We ran rev-vdW-DF2 on a bilayer of ZrSSe (Se-Zr-S from the bottom) on HfSe2 in AbC AbC stacking (sites lettered from the bottom, anions in capitals, strained to a common lattice) (remark: not checked against measurements) and found that its VBM energy with the top-side vacuum level set to zero is -5.659 eV and its conduction-band minimum (CBM) measured from the upper-surface vacuum level is -5.343 eV.

When an antiparallel bilayer of boron phosphide in Ab Cb stacking (sites lettered from the bottom, anions in capitals) is calculated with optB86b-vdW (remark: not checked against measurements), the VBM energy with the top-side vacuum level set to zero is -5.315 eV and the conduction-band minimum (CBM) measured from the upper-surface vacuum level is -4.884 eV.

We ran rev-vdW-DF2 with spin-orbit coupling on an AP-stacked bilayer of GaSe-structured InS with the AbbA CbbC stacking sequence (sites lettered from the bottom, anions in capitals) (remark: not checked against measurements) and found that its valence-band maximum (VBM) energy referenced to the upper vacuum level, at a fraction 0.19 of the path from Γ to K is -6.279 eV, its contribution of layer 1 from the bottom to the valence band maximum is 50 %, its contribution of layer 2 from the bottom to the valence band maximum is 50 %, its Γ-point CB edge position vs. top vacuum level is -5.026 eV, its layer-resolved CBM weight (layer 1, numbered bottom to top) is 50 % and its layer-resolved CBM weight (layer 2, numbered bottom to top) is 50 %.

When a bilayer of GaSe-type GaInS2 (S-Ga-In-S from the bottom) on PtSe2 in AbC BaaB stacking (sites lettered from the bottom, anions in capitals, strained to a common lattice) is calculated with DFT (LDA) (remark: not checked against measurements), the VBM energy with the top-side vacuum level set to zero is -5.991 eV and the conduction-band minimum (CBM) measured from the upper-surface vacuum level is -4.811 eV.

We ran r2SCAN+rVV10 on a bilayer of GaSe-type GaInS2 (S-Ga-In-S from the bottom) in AbbA BaaB stacking (sites lettered from the bottom, anions in capitals) (remark: not checked against measurements) and found that its valence-band maximum (VBM) energy referenced to the upper vacuum level, at a fraction 0.21 of the path from Γ to K is -6.681 eV, its contribution of layer 1 from the bottom to the valence band maximum is 23 %, its contribution of layer 2 from the bottom to the valence band maximum is 77 %, its Γ-point CB edge position vs. top vacuum level is -4.807 eV, its layer-resolved CBM weight (layer 1, numbered bottom to top) is 85 % and its layer-resolved CBM weight (layer 2, numbered bottom to top) is 15 %.

We ran DFT (r2SCAN) on a Janus monolayer of SnS-type Si2SeTe with the SiSe half above and the SiTe half below (relaxed from a polar start) (remark: not checked against measurements; another form is lower than the polar one) and found that its VBM energy with the top-side vacuum level set to zero is -4.776 eV and its conduction-band minimum (CBM) measured from the upper-surface vacuum level is -3.669 eV.

We ran rev-vdW-DF2 on monolayer ZrSSe on monolayer ZrSe2, S-Zr-Se from the bottom, in AbC BcA stacking (sites lettered from the bottom, anions in capitals, strained to a common lattice) (remark: not checked against measurements) and found that its VBM energy with the top-side vacuum level set to zero is -5.769 eV and its conduction-band minimum (CBM) measured from the upper-surface vacuum level is -5.548 eV.

We ran HSE06 on r2SCAN+rVV10 geometries on an AP-stacked bilayer of GaSe-structured AlTe with the AbbA CbbC stacking sequence (sites lettered from the bottom, anions in capitals) (remark: not checked against measurements) and found that its valence-band maximum (VBM) energy referenced to the upper vacuum level, at a fraction 0.12 of the path from Γ to K is -5.463 eV, its contribution of layer 1 from the bottom to the valence band maximum is 50 %, its contribution of layer 2 from the bottom to the valence band maximum is 50 %, its conduction band minimum (CBM) relative to the top-side vacuum level, at 0.91 of the way from Γ to M is -3.439 eV, its layer-resolved CBM weight (layer 1, numbered bottom to top) is 50 % and its layer-resolved CBM weight (layer 2, numbered bottom to top) is 50 %.

We ran optB86b-vdW on a 6-layer stack of WS2 in AbA BcB AbA BcB CaC BcB stacking (sites lettered from the bottom, anions in capitals) (remark: not checked against measurements) and found that its VBM energy with the top-side vacuum level set to zero is -5.311 eV and its conduction-band minimum (CBM) measured from the upper-surface vacuum level is -4.237 eV.

When In2Se2Te monolayer, α-In2Se3 structure, selenium-indium-selenium-indium-tellurium from the bottom (relaxed from a polar start, fourfold metal below and sixfold above) is calculated with DFT (r2SCAN) (remark: not checked against measurements; another form is lower than the polar one), the VBM energy with the top-side vacuum level set to zero is -5.606 eV and the conduction-band minimum (CBM) measured from the upper-surface vacuum level is -5.432 eV.

We ran rev-vdW-DF2 on a bilayer of H-WSTe (S-W-Te from the bottom) in AbA BcB stacking (sites lettered from the bottom, anions in capitals) (remark: not checked against measurements; rough, as the gap is nearly or fully closed) and found that its VBM energy with the top-side vacuum level set to zero is -3.406 eV and its conduction-band minimum (CBM) measured from the upper-surface vacuum level is -3.258 eV.

When a bilayer of PtSSe (S-Pt-Se from the bottom) on PtS2 in AbC AcB stacking (sites lettered from the bottom, anions in capitals, strained to a common lattice) is calculated with optB86b-vdW (remark: not checked against measurements), the VBM energy with the top-side vacuum level set to zero is -5.139 eV and the conduction-band minimum (CBM) measured from the upper-surface vacuum level is -4.307 eV.